DFT results

Compound	Case	Functional	Mean in-plane Young's modulus of the sheet [N/m]
Sb2SeTe2	sheet	DFT (PBEsol)	58.32
tungsten(IV) sulfide	atomically thin sheet	DFT (PBE)	139.0
GST-124	atomically thin sheet	DFT (PBEsol)	86.83
boron nitride	atomically thin sheet	DFT (PBE)	275.2